## CsRbAu2Te2Se4 in C2, No. 5, +1% uniaxial strain along [100], other dimensions held
DFT-r2SCAN results
mean NN distance: 2.690 Å
min. Rb–1NN distance: 3.557 Å
distance from rubidium to the furthest atom in its first coordination sphere: 4.003 Å

## InGa3PSb3 in Amm2, No. 38, on the lattice of InGa3PAs3
DFT-r2SCAN results
mean NN distance: 2.428 Å
⟨d⟩ from the Sb site to its 4 NNs: 2.545 Å

## MgZnO2 in P3m1, +2% biaxial strain in the (0001) plane, other dimensions held
DFT-r2SCAN results
mean NN distance: 2.000 Å
min. O–1NN distance: 1.991 Å
distance from oxygen to the furthest atom in its first coordination sphere: 2.016 Å

## BaAuZn2 in R-3m, on the lattice of BaPdZn2
DFT-r2SCAN results
mean NN distance: 2.783 Å
⟨d⟩ from the Au site to its 6 NNs: 2.598 Å

## Ir2Pt in Immm, No. 71, on the lattice of Ir2Ni
DFT-r2SCAN results
mean NN distance: 2.606 Å
⟨d⟩ from the Pt site to its 12 NNs: 2.644 Å

## MgCd3Te4 in P-4m2, No. 115, on the lattice of MgZn3Te4
DFT-HSE06 results
mean NN distance: 2.688 Å
⟨d⟩ from the Cd site to its 4 NNs: 2.710 Å

## rutile germania in P4_2/mnm, No. 136, +6.75% shear strain between [001] and [110]
DFT-HSE06 results
mean NN distance: 1.850 Å
min. O–1NN distance: 1.826 Å
distance from oxygen to the furthest atom in its first coordination sphere: 1.922 Å

## MoNi in Pmma, +6.75% shear strain between [001] and [100]
DFT-r2SCAN results
mean NN distance: 2.528 Å
min. Ni–1NN distance: 2.477 Å
distance from nickel to the furthest atom in its first coordination sphere: 2.735 Å